First-principles data

SiO2 in P6222, +1% uniaxial strain along [0001] | PBE (remark: doubtful) | lowest optical phonon at the zone centre (negative if imaginary) -52.79 cm⁻¹
Hf4ZrC5 in I4/mmm | r2SCAN | energy of formation -1.15 eV/atom
TiO in P-6m2 | PBE (remark: doubtful) | density of states within about 0.2 eV of the Fermi level 0.033 states/eV per atom
rock-salt ScN in Fm-3m, +1.5% shear strain between [001] and [110] | PBE | lowest optical phonon at the zone centre (negative if imaginary) 280.9 cm⁻¹
PbSiF6 in R-3, (10-10) biaxial strain, ε = +0.5% | SevenNet-0 (machine-learned potential) | energy relative to the unstrained cell 0.085 meV/atom | mean in-plane stress, positive in tension 0.167 GPa
AlBNAs in P-6m2, (0001) biaxial strain, ε = +1% | PBE+D3(BJ) | lattice constant a 3.289 Å | lattice constant c 6.596 Å | density 3.405 g/cm³ | mean distance to the nearest neighbour 1.899 Å | shortest distance from Al to its first shell of neighbours 1.899 Å | longest distance from Al to its first shell of neighbours 1.899 Å
GaAl5N3P3 in Cm, +1% biaxial strain in the (001) plane | PBEsol (remark: doubtful) | hole mass (harmonic mean over directions) 0.423 m_e
V3InN4 in Pm-3m | MACE-MPA-0 (machine-learned potential) (remark: not the ground state) | energy of formation -0.39 eV/atom